First-principles data

When the gas-phase dissociative ionization e⁻ + PH2(OiPr) → PH2 + OiPr⁺ (rearranged) + 2 e⁻ is calculated with PBE0-D3(BJ)//ωB97X-D3(BJ) (remark: not checked against measurements), the thermochemical threshold Eth(0 K) is 8.88 eV. When Re3B in #63 is calculated with GGA-PBEsol (remark: not checked against measurements; the lattice has imaginary phonons at 295 K in one or more functionals), the ballistic conductance per unit area across the (001) plane is 0.833 ×10¹⁵ S/m², the ballistic conductance per unit area across the (100) plane is 0.928 ×10¹⁵ S/m², the ballistic conductance per unit area across the (010) plane is 0.558 ×10¹⁵ S/m², the ballistic conductance per unit area across the (110) plane is 0.907 ×10¹⁵ S/m², the ballistic conductance per unit area across the (101) plane is 0.942 ×10¹⁵ S/m² and the ballistic conductance per unit area across the (011) plane is 0.780 ×10¹⁵ S/m². We ran RPBE//rev-vdW-DF2 on the reaction SiN(CH3)2* + H* → HN(CH3)2* + Si* on Co/Si-terminated CoSi(100) (remark: the saddle is only one stage's, and another may be higher; DFT didn't follow the whole path) and found that its ETS − EIS, with the reactants adsorbed separately as the initial state is 0.63 eV. We ran r2SCAN+rVV10 on the reaction O-ZnEt* → O-ZnH* + CH2=CH2 (β-hydride elimination; following O-H* + ZnEt2 → O-ZnEt* + C2H6; the grafted Zn is bonded to one O and one OH of the surface) on hydroxylated wurtzite ZnO(0001), with 5.6 bridging OH per nm² (1.08 nm² cell) (remark: the polar slab has an unscreened field) and found that its zero-point energy difference between transition state and initial state is -0.14 eV and its ZPE(separated products) − ZPE(initial state) is -0.16 eV. We ran r2SCAN (VASP) on Sc on Ga's site at the antiphase boundary on (110) in GaP in F-43m (after sliding sideways from the ideal structure, charge 0) and found that its Bader charge of Sc at the site nearest the fault plane is 1.6 e, its minimum Sc–P separation for the site nearest the fault plane is 2.495 Å, its Sc off-site displacement (site nearest the fault plane) is 0.25 Å, its scandium Bader net charge away from the fault (bulk-like site) is 1.7 e, its minimum Sc–P distance far from the fault plane is 2.513 Å and its off-site shift Δr(Sc) at a site remote from the fault is 0.00 Å. When the gas-phase dissociative electron attachment e⁻ + Nb(NtBu)H3 → Nb(NtBu)H2 + H⁻ is calculated with CCSD(T)//ωB97X-D3(BJ) (remark: not checked against measurements; some of this molecule's thresholds have a large triples correction), the thermochemical threshold Eth(0 K) is 2.36 eV. When diffusion of the Al vacancy along the coincidence interface of Al-terminated θ-CuAl2(001) with TiN(001) (1:4 lattice match, 0° rotation, strains of 0.3% and 0.3% in TiN) is calculated with RPBE (remark: the same calculation in r2SCAN missed its lab check; an idealized interface), the energy change on moving the defect from bulk CuAl2 to the boundary (negative if energetically favourable) is -0.38 eV. We ran r²SCAN on Cl on O's site in amorphous In-Ga oxide (In:Ga = 1:1) (remark: a learned potential made the glass; not checked against measurements) and found that its SD over sites of the energy of incorporation from ½Cl2 into an existing oxygen vacancy (charge +2 before, +1 after, Fermi level at the conduction band edge) is 0.71 eV. We ran r2SCAN with semicore states on an In atom (bonded to 6 O at 2.12 to 2.37 Å) in amorphous InZnO_x (In/Zn = 1/1) (pristine structure from quench run 2) (remark: such values missed their lab check, which had only other elements; a learned potential made the glass) and found that its ¹¹⁵In quadrupole coupling C_Q (eQV_zz/h) is -167 MHz. We ran ωB97X-D3(BJ) on gas-phase abstraction from MoF5 by atomic hydrogen to form MoF4 and HF and found that its ΔS‡(298 K, 1 bar) from separated reactants on the triplet surface is -104.3 J/(mol K) and its ΔZPE‡ relative to separated reactants (triplet path) is 8.3 kJ/mol. When Sc,Ta:Hf0.5Zr0.5O2, orthorhombic Pbcn, 6.25% Sc + 6.25% Ta on cation sites (zero stress, one Hf14Zr14Sc2Ta2O64 special quasirandom structure (SQS)) is calculated with r²SCAN (remark: not checked against measurements), the shortest cell edge in the pseudocubic setting is 4.925 Å, the intermediate pseudo-cubic cell parameter is 5.219 Å and the long-axis lattice parameter of the pseudocubic cell is 5.729 Å. We ran r²SCAN on the Al–vacancy complex (Al_{Ga}–V_{O}) in InGaZnO4 in #10 (cation-ordered structure, O site coordinated by 2 Ga + 2 Zn, average distance 1.99 Å, total magnetic moment 1 μB for q = +1 and 0 μB for q = 0, metastable configuration for q = +1) (remark: one charge is never the lowest (negative U); the pair isn't bound at some charges) and found that its mass-weighted lattice relaxation ΔQ between the +1 and 0 charge states is 4.76 amu^½ Å and its max. atomic displacement, +1/0 is 0.29 Å. When the etch step COF2(g) → COF (on 1 O) + F (on 1 Ti) (COF2 breaking its C-F bond) on bare (110) surface of rutile TiO2 (simulation cell with a 1.15 nm² cross-section parallel to the surface) is calculated with transition-state theory on HSE06-D3(BJ)//r2SCAN+rVV10 (remark: not checked against measurements; sensitive to the slab's thickness), the log10 of the rate per vacant site in s⁻¹ for barrier crossing from the gas phase, 1 Torr and 25 °C is -3.9, the log10 of the rate per vacant site in s⁻¹ for barrier crossing from the gas phase, 1 Torr and 250 °C is -1.8, the log10 of the rate per vacant site in s⁻¹ for barrier crossing from the gas phase, 1 Torr and 600 °C is -0.5, the log10 k_ads→TS (s⁻¹) at 25 °C, adsorbed state as reactant is -2.6, the log10 k_ads→TS (s⁻¹) at 250 °C, adsorbed state as reactant is 3.7 and the log10 k_ads→TS (s⁻¹) at 600 °C, adsorbed state as reactant is 7.0. We ran optB88-vdW//rev-vdW-DF2 on BBB(ads) → B2(ads) + B(ads) on Si-terminated TaSi2(10-12) (remark: the same calculation in rev-vdW-DF2 missed its lab check; the surface itself rearranges; the saddle has no imaginary mode on a rigid slab) and found that its activation barrier relative to the adsorbed reactant is 0.32 eV. When the gas-phase dissociative electron attachment e⁻ + Ru(EtCp)(CO) → Ru(EtCp)⁻ + CO is calculated with B2GP-PLYP-D3(BJ)//ωB97X-D3(BJ) (remark: not checked against measurements; a ground state's spin is unsure), the thermochemical threshold Eth(0 K) is 2.04 eV. We ran r²SCAN on P on the O site (P_{O}) in Cu2O in #224 and found that its number of singly occupied orbitals in the 0 charge state is 1, its number of singly occupied orbitals in the -1 charge state is 0.0 and its m_loc(P), q = 0, PAW-sphere projection is 0.08 Bohr magnetons. We ran r2SCAN-D4//ωB97X-D3(BJ) on the gas-phase dissociation MoOCl(OEt) → MoCl(OEt) + O (remark: not checked against measurements) and found that its bond dissociation energy at 0 K is 6.84 eV. We ran rev-vdW-DF2 on adsorbed RhH on the Si-terminated (011) surface of MnP-type RhSi (axis convention b < a < c) and found that its Bader charge on the adsorbate (net) is -0.79 e, its ΔΦ_ads at an area of 1.58 nm² per adsorbate is 0.01 eV and its highest harmonic vibrational frequency of the adsorbate is 1532 cm-1. We ran rev-vdW-DF2 on the band of the antisymmetric C-H stretch of CH2 bonded to C and S (mixed with the antisymmetric C-H stretch of CH3 bonded to C; one mode per cell) at the reacting site after the step EtSH → SEt* + H* (EtSH dissociates at a bond to H) on clean Cu(111) surface (cell covering 0.9 square nanometres) (remark: the product may have lower forms) and found that its mean bond distance of the stretching bonds is 1.102 Å. We ran r2SCAN+rVV10 on the band of the symmetric C-H stretch of CH3 bonded to O (3 modes per cell) at the reacting site after the step O-H* + Hf(OMe)4 → O-Hf(OMe)3* + MeOH on Q³ α-cristobalite SiO2(101) surface (4.9 SiOH nm⁻²) (cell covering 1.6 square nanometres) (remark: not checked against measurements; the product may have lower forms) and found that its IR intensity per cell with the field normal to the surface is 98 km/mol. When the reaction C3H4F3S* + H* → CF3C2H4SH at a full inhibitor layer of CF3C2H4SH (bound by CF3C2H4SH + OH* → C3H4SF3* + H2O; 2.7 per nm²) on OH-terminated amorphous Al2O3 (7.2 OH nm⁻²) (cell footprint 1.11 nm²) is calculated with transition-state theory on ωB97M-V//r2SCAN+rVV10 (remark: r2SCAN+rVV10 missed its lab check on layers' densities and losses; one patch of a glass that a learned potential made; the loss may only thin the layer; the slab has a lower form), the log10 of the net rate per site in s⁻¹ at 150 °C, ignoring competing reactions is 6.7, the log10 of the net rate per site in s⁻¹ at 250 °C, ignoring competing reactions is 9.0, the log10 of the net rate per site in s⁻¹ at 350 °C, ignoring competing reactions is 10.4 and the log10 of the net rate per site in s⁻¹ at 450 °C, ignoring competing reactions is 11.1. We ran r2SCAN+rVV10 on the reaction P-O + NH3 → P-NH2 + H-O of one molecule with one P-O bond in P2O5-SiO2 glass with an atomic ratio Si:P of 8:1 (model composition Si32P4O74) (one typical 1.57 Å bond, attacked P coordination: 4 O, leaving O coordination: 1 P + 1 Si, angle at leaving O: 134°, molecule adjacent, before reaction) (remark: the glass is a bond-switching model) and found that its P(attacked)–O(leaving) distance is 1.57 Å, its r(P_attacked–N_molecule) is 5.43 Å, its distance between the N of the molecule and the transferred H is 1.02 Å and its distance between the leaving-group oxygen and the transferring hydrogen is 5.97 Å. When NMe3 adsorbed on bare α-MoO3(010) (coverage 0.77 × 10¹⁴ cm⁻², molecular state) is calculated with RPBE-D3//r2SCAN+rVV10 (remark: the gap nearly closes, so it's sensitive to the cell and method), the ΔE_ads (negative means binding) is -0.51 eV. We ran harmonic transition-state theory on RPBE//rev-vdW-DF2 on the reaction cyclo[C(CHC)CHCHCHCH]* → cyclo[C(CC)CHCHCHCH]* + H* on Mo(110) and found that its log10 of the forward rate constant in s⁻¹ at 200 °C is 5.6, its log10 of the forward rate constant in s⁻¹ at 300 °C is 6.9, its log10 of the forward rate constant in s⁻¹ at 400 °C is 7.9 and its base-10 logarithm of the per-site reverse rate constant in s⁻¹ at 300 °C and unit coverages is 4.6.